First-principles data

At the r2SCAN, with independent particles level, Ni3Hg2S2 in R-3m shows an extinction coefficient κ of the film at a wavelength of 365 nm of 1.71 and a n_film(365 nm) of 2.48.
According to r²SCAN, Ba4ZrNb9O18 in I4/mmm has a red-green coordinate a* minus yellow-blue coordinate b* of -14.5.
At the r2SCAN+DMFT at 600 K with a fixed double counting level, Fe13Si3 in Pm-3m shows a resistivity change with the assumed scattering rate scaled by 0.1 of 3 %, a paramagnetic-state power factor at 600 K from dynamical mean-field theory of 1.6 μW/(cm K²) and a paramagnetic-state electron thermal conductivity at 600 K from dynamical mean-field theory of 9.5 W/(m·K).
According to r²SCAN, the (110) surface of PbPd2O4 in I41/a has a workfunction of 5.57 eV.
According to r²SCAN, Hf4NiIr in I422 has an atomic volume of 18.7 A^3/atom.
At the HSE level, RhAs2 in P21/c (temperature: 300) shows a c-axis κl at T = 300 K obtained by solving the BTE at the HSE06 level of 34.67 W/(m·K).
According to HSE06, on the structure from r2SCAN, GeAs4O12 in Pbcn has a HSE06 electronic dielectric constant of 3.10.
According to HSE, Ga8BiAs7 in F-43m has an atomic volume of 24.0 A^3/atom.
According to r2SCAN+rVV10, the (0 0 1) face of Sn4S5 in I4/m has a workfunction of 4.67 eV.
According to r²SCAN, TmMn6Al6 in Imm2 (remark: 4f levels left out) has a calculated VBM–CBM gap of 0.00 eV.
At the r2SCAN+D4 level, AlSiTe in R-3m shows an atomic volume of 27.3 A^3/atom.
At the r²SCAN level, Mg2CoAl8 in P4/mmm shows an atomic volume of 16.4 A^3/atom.
At the time-dependent r2SCAN level, Fe4Ir in I4/m shows a main peak position of the TDDFT energy-loss function of 26.1 eV.
At the r2SCAN, for the best-conducting or the mean polarisation level, Nd2Cu2Hg in P4/mbm (remark: above a zero of ε1 at 2.44 eV that is too damped to count) shows a lowest plasmon energy (best-conducting or mean polarization) of 12.30 eV.
At the r2SCAN, with independent particles level, Ba2Zn5Ge3 in Ibam shows an extinction coefficient κ of the film at a wavelength of 193 nm of 1.99 and a n_film(193 nm) of 0.86.
At the r²SCAN level, Mn3FeSi4 in R3 shows a shear modulus μ of 113 GPa and a modulus of elasticity of 282 GPa.
At the r²SCAN level, defect chalcopyrite MnGa2Se4 shows a net magnetization of 0.00 μ_B/atom.
At the r2SCAN+U level, CuGaF6 in R-3 shows a net magnetization of 0.00 μ_B/atom.
At the r²SCAN level, La2HgS4 in C2/m shows a LTC in the direction of easiest heat flow at 300 K from the phonon Boltzmann equation at the r2SCAN level of 3.20 W/(m·K).
According to r²SCAN, the (201) surface of Sc4S3 in Cmmm has a workfunction of 2.86 eV.
According to r²SCAN, ullmannite-type PdSbS in P213 has a D_calc of 7.10 g cm⁻³, an energy relative to competing phases of -46 meV per atom, a cohesive energy Ec of 3.65 eV atom⁻¹ and a DOS at the Fermi level of 0.35 per eV per atom.
At the r2SCAN, with independent particles level, Ba3Ru2O9 in R-3c shows an extinction coefficient κ of the film at a wavelength of 365 nm of 0.98 and a n_film(365 nm) of 2.20.
According to r2SCANh, ZnGaPS in R3m has a static dielectric constant κ of 9.7.
According to r2SCAN+U, K2Ni3F8 in C2/m has an ω_max(Γ) without LO-TO splitting of 442 cm-1, an IR intensity ratio I_max/ΣI of 20 %, an IIR of the most intense line of 440 km/mol per formula unit, a volume-normalised total infrared band strength of 11.39 km/mol per Å³ and a wavenumber of the most intense infrared absorption band of 343 cm-1.
At the Boltzmann equation in r2SCAN level, Hf3MoN6 in Cmc21 shows a proportion of κL due to wave-like phonon tunnelling at 300 K (Boltzmann equation, r2SCAN) of 6.00 %, a κL,max/κL,min at 300 K (r2SCAN, BTE) of 1.68, a minimum over directions of the lattice thermal conductivity κl at 300 K from r2SCAN Boltzmann transport of 4.37 W/(m·K), an average phonon linewidth-to-frequency ratio at 300 K from the Boltzmann transport equation with r2SCAN of 1.70 % and a directionally averaged lattice contribution to the thermal conductivity at 300 K (DFT, r2SCAN) of 6.16 W/(m·K).
According to r2SCAN+U, Ba3Mn2O8 in R-3m has a D_calc of 5.33 g cm⁻³ and an energy relative to competing phases of 0 meV per atom. As measured, it has a density of 5.25 g/cm³.
At the Boltzmann equation in r2SCAN level, NdSeF in P4/nmm shows a proportion of κL due to wave-like phonon tunnelling at 300 K (Boltzmann equation, r2SCAN) of 2.96 %, a κL,max/κL,min at 300 K (r2SCAN, BTE) of 1.24, a minimum over directions of the lattice thermal conductivity κl at 300 K from r2SCAN Boltzmann transport of 3.85 W/(m·K), a r2SCAN average phonon linewidth-to-frequency ratio at 300 K of 2.3 % and a directionally averaged lattice contribution to the thermal conductivity at 300 K (DFT, r2SCAN) of 4.46 W/(m·K).
At the r2SCAN with independent particles and HSE06's gap level, BiMg2O2(AsO4) in Cmcm shows an Abbe value of 34.3, a spread of the absorption onset energy E_onset between polarisations of 0.46 eV, an electronic contribution to the relative permittivity at the independent-particle level of 3.45, a photovoltaic efficiency limit for an absorber thickness of 500 nm of 0.0 % and an α(589 nm) of 0.00 per μm.
At the perturbation theory (r2SCAN) level, WTeSe in P-3m1 shows an optical dielectric constant (AMSET input) of 12.8.
According to r2SCANh, BaZr2O5 in Pnma has an E_form of -3.59 eV atom⁻¹.
At the Boltzmann equation in r2SCAN+rVV10 level, Ag2Ga2Te3S in C2 shows a proportion of κL due to wave-like phonon tunnelling at 300 K (Boltzmann equation, r2SCAN) of 11.99 %, a κL,max/κL,min at 300 K (r2SCAN, BTE) of 1.37, a minimum over directions of the lattice thermal conductivity κl at 300 K from r2SCAN Boltzmann transport of 0.62 W/(m·K), an average phonon linewidth-to-frequency ratio at 300 K from the Boltzmann transport equation with r2SCAN of 4.07 % and an average κL at 300 K (BTE, r2SCAN) of 0.76 W/(m·K).
At the r²SCAN level, the (11-20) face of ScNbNi2Sn2 in R3m (spin polarization neglected) shows a γ_surf of 1.95 J/m2.